{"formula": "KBC7", "sg": "P-6m2", "case": "no spin", "xc": "r2SCAN", "volume per atom [Å^3/atom]": 13.1}